Calculated properties

formula & space group & system & method & remark & result & experiment \\
\hline
Ti$_3$Ru$_4$Sb$_2$ & R3m & - & r2SCAN meta-GGA & - & computed bandgap 0.73 eV & - \\
BaMo$_2$(P$_2$O$_7$)$_2$ & C2/c & - & r²SCAN+U & the magnetic order is undecided & maximum on-site magnetic moment 1.78 Bohr magnetons; magnetic polarization J 0.13 T; lowest energy among non-FM spin configurations, referenced to FM -1 meV per magnetic atom & - \\
Ca$_2$CrOsO$_6$ & P2$_1$/c & - & r2SCAN meta-GGA & - & mass density 6.25 g/cc; energy above the convex hull of competing phases -34 meV per atom; atomization energy per atom 5.70 eV atom⁻¹ & - \\
Mn$_2$MoO$_6$ & Aea2 & - & r²SCAN+U & - & bulk modulus B$_0$ 89 GPa & - \\
Gd$_3$Nb$_4$O$_3$ & Pm & - & r2SCAN meta-GGA & - & mass density 8.25 g/cc; energy above the convex hull of competing phases 93 meV per atom; atomization energy per atom 6.40 eV atom⁻¹; total density of states (TDOS) at E$_F$ 0.58 per eV per atom & - \\
Cu$_2$MgGeTe$_4$ & I$\bar{4}$2m & - & r²SCAN+rVV10 & - & ΔE$_f$ -0.31 eV atom⁻¹ & - \\
magnesium metasilicate & Pnma & - & r2SCAN meta-GGA & - & ΔE$_f$ -3.02 eV atom⁻¹ & MgSiO3 (α1): formation enthalpy -1548.9 kJ/mol (298 K) \\
dhcp cobalt & - & double counting: fixed, kelvin: 600 & r²SCAN+DMFT at 600 K with a fixed double counting, paramagnetic & - & gap in the paramagnetic DMFT spectral function 0.0 eV & Co (A1, Fm-3m): band gap 0 eV (metallic, no gap) \\
MgZnBe$_4$N$_4$ & P2/m & - & r2SCAN meta-GGA & - & volume 7.6 Å³/atom & - \\
Ta3N2 & P63/mcm & - & r2SCAN meta-GGA & - & volume 12.3 Å³/atom & - \\
GaTiO$_3$ & C2 & - & r²SCAN+U & - & ΔE$_f$ -2.62 eV atom⁻¹ & - \\
Mg$_4$VO$_5$ & R$\bar{3}$m & - & r²SCAN+U & - & maximum on-site magnetic moment 2.16 Bohr magnetons; magnetic polarization J 0.00 T; lowest energy among non-FM spin configurations, referenced to FM -325 meV per magnetic atom & - \\
ZnScMoS$_4$ & Imma & - & r2SCAN meta-GGA & - & ΔE$_f$ -1.30 eV atom⁻¹ & - \\
In$_2$SiTe$_5$ & C222$_1$ & - & r²SCAN+rVV10 & - & computed smallest direct gap 1.15 eV & - \\
Mn4O5(OH)3 & P-1 & - & r²SCAN+U & - & computed bandgap 1.09 eV & - \\
Zr$_2$CN$_4$ & Immm & - & a learned potential, on a structure that the potential relaxed and DFT didn't & - & MLIP-relaxed volume (no DFT relaxation) 14.94 Å³/atom; formation energy from a machine-learning potential on its own relaxed structure without DFT relaxation -1.107 eV atom⁻¹; ML-potential decomposition energy (negative if stable, structure relaxed by the potential and not by DFT) 31 meV per atom & - \\
SrLa$_2$Te$_4$ & I$\bar{4}$2d & - & r2SCAN meta-GGA & - & ΔE$_f$ -1.92 eV atom⁻¹ & - \\
TeO$_2$F$_2$ & P2$_1$/c & - & r²SCANh & - & computed smallest direct gap 4.01 eV; mass density 5.06 g/cc; energy above the convex hull of competing phases -5 meV per atom & - \\
MgBeS$_2$ & Pmn2$_1$ & - & r²SCAN+rVV10 & - & ΔE$_f$ -1.44 eV atom⁻¹ & - \\
high-temperature Na$_2$Ti$_3$Cl$_8$(0001) surface & - & - & r2SCAN meta-GGA & - & surface energy σ 0.31 J/m² & - \\
SrCdHf2O6 & Cmcm & - & r2SCAN meta-GGA & - & mass density 8.31 g/cc; energy above the convex hull of competing phases 13 meV per atom; atomization energy per atom 6.47 eV atom⁻¹ & - \\
BaBe$_3$O$_4$ & P$\bar{6}$2c & - & r2SCAN meta-GGA & - & computed bandgap 4.80 eV & - \\
LiSrCuO$_2$ & P4$_1$22 & - & r2SCAN meta-GGA & - & ΔE$_f$ -1.88 eV atom⁻¹ & - \\
vanadium monoxide & Pm$\bar{3}$m & - & r2SCAN meta-GGA & - & maximum on-site magnetic moment 0.63 Bohr magnetons; magnetic polarization J 0.05 T; abs((N_↑ − N_↓)/(N_↑ + N_↓)) at E$_F$ 15 %; lowest energy among non-FM spin configurations, referenced to FM -8 meV per magnetic atom & - \\